Simulation summary

Task: estimate the DFT (PBEsol) result for Ca4BiSb3O14 (space group C2/m).
Answer: orientationally averaged effective hole mass (harmonic average) 1.606 m_e and ΔH_mix relative to Ca₂Bi₂O₇ (Imma) and Ca₂Sb₂O₇ (Imma) 10.13 meV/atom

Q: What does DFT (PBEsol) give for NiTi₂P (space group P2₁/m, no. 11)?
A: The density of states within about 0.2 eV of the Fermi energy is 0.788 states/eV per atom.

Task: estimate the HSE06 hybrid DFT result for a neutral Ir vacancy in ZrTa2Ir2Ga2 (space group R-3m) (28-atom cell).
Answer: density of states within about 0.4 eV of the Fermi energy 0.389 states/eV per atom

Task: estimate the vdW-DF-cx result for BiSc₄Te₂S (space group Pmmm, no. 47).
Answer: density of states within about 0.4 eV of the Fermi energy 0.630 states/eV per atom

Task: estimate the vdW-DF-cx result for Al₈Ir₁₅RuTi₈ (space group I4̄m2, no. 119).
Answer: density of states within about 0.4 eV of the Fermi energy 0.277 states/eV per atom

Task: estimate the sX-LDA result for a sheet of In2TeS (remark: doubtful).
Answer: E_vac − E_VBM 6.2 eV

Task: estimate the r2SCAN meta-GGA result for a Hg substitutional on Zn (site 2 of 2) in Zn₃La₄Si₅ (space group P6̄m2, no. 187) (1 in every 9 substituted).
Answer: substitution energy 0.4 eV

Task: estimate the DFT-LDA result for the (100) surface of Zr4N3 (space group I4/mmm) (11.4 Å film).
Answer: density of states within about 0.2 eV of the Fermi energy 0.529 states/eV per atom

Q: What does HSE06 hybrid DFT give for AlCuIrRu(1 1 0) (space group P4mm, no. 99) (d_slab = 10.1 Å)?
A: The vacuum work function is 4.9 eV.

Q: What does r2SCAN meta-GGA give for a neutral Te vacancy (next to 4 Zn) in ordered Cd₀.₁₂₅Hg₀.₃₇₅Zn₀.₅Te (space group Pmm2, no. 25) (cell size N_atoms = 32)?
A: The calculated largest gap near EF is 1.033 eV and the calculated gap between the highest occupied and lowest unoccupied levels is 1.033 eV.

Q: What does SevenNet-0 (machine-learned potential) give for neutral S on the Se site in ordered PbS₀.₅Se₀.₂₅Te₀.₂₅ (space group Pm, no. 6) (32-atom supercell, referenced to the pure elements) (remark: doubtful: it includes the strain energy of another functional's geometry)?
A: The defect formation enthalpy ΔHf is 0.1 eV.

Q: What does DFT (PBEsol) give for Ga₄Mn₂Sc(1 0 1) (space group I4/mmm, no. 139) (d_slab = 4.0 Å)?
A: The vacuum work function is 4.7 eV.

Task: estimate the r2SCAN meta-GGA result for a Br substitutional on B in tungsten monoboride (space group C2/c, no. 15) (1 in every 14 substituted).
Answer: substitution energy 9.4 eV

Task: estimate the r2SCAN meta-GGA result for a Zr substitutional on Ti in ZnCuNiTi (space group F4̄3m, no. 216) (1 in every 8 substituted).
Answer: density of states within about 0.4 eV of the Fermi energy 0.669 states/eV per atom

Q: What does PET-OMat-S (machine-learned potential) give for Al₃RhMg₂ (space group P6₃/mmc, no. 194)?
A: The Hill shear modulus is 43.36 GPa, the Hill Young's modulus EH is 112.7 GPa, the stiffness matrix element C11 is 143.1 GPa, the stiffness matrix element C12 is 68.07 GPa, the stiffness matrix element C13 is 62.38 GPa and the stiffness matrix element C33 is 170.2 GPa.

Q: What does HISS give for MgCoZn12 (space group C2/m)?
A: The density of states within about 0.4 eV of the Fermi energy is 0.194 states/eV per atom.

Task: estimate the HSE06 hybrid DFT result for SnCd₃Se₄(1 0 0) (space group I4̄2m, no. 121) (d_slab = 15.6 Å).
Answer: avg. NN distance rNN 2.612 angstrom, separation of the film's two opposite outermost atomic planes 15.47 angstrom and closest atom–atom distance 2.476 angstrom

Q: What does HSE06 hybrid DFT give for RuSrPF(1 0 1) (space group P4/nmm, no. 129) (d_slab = 14.5 Å)?
A: The density of states within about 0.2 eV of the Fermi energy is 0.147 states/eV per atom.

Q: What does SevenNet-l3i5+D3(BJ) (machine-learned potential) give for a neutral Te interstitial in PbHgZn2Te4 (space group Pmm2) (32-atom cell, from the pure elements)?
A: The defect formation enthalpy ΔHf is 0.5 eV.

Task: estimate the optB88-vdW result for a (110)-cut slab of RhMnZr₂ (~11 Å thick, outermost Mn replaced by Ni).
Answer: vacuum work function 3.6 eV

Task: estimate the MS-B86bl result for a Ge substitutional on In (site 3 of 3) in ordered Sc₀.₁₂₅In₀.₃₇₅Al₀.₅N (space group P3m1, no. 156) (1 in every 9 substituted) (remark: doubtful: it includes the strain energy of another functional's geometry).
Answer: substitution energy -0.7 eV

Q: What does optB88-vdW give for ordered In₀.₂₅Ga₀.₇₅ (space group I4/mmm, no. 139)?
A: The density of states within about 0.2 eV of the Fermi energy is 0.375 states/eV per atom and the Fermi-surface average of vF is 14.80 10⁵ m/s.

Task: estimate the mBEEF result for the (110) surface of MgHN (space group Ama2) (3.5 Å film).
Answer: E_vac − E_VBM 4.9 eV

Q: What does HSE06+D3 give for a sheet of In2TeSe (space group Cm) (4 layers)?
A: The calculated band gap Eg is 1.4 eV.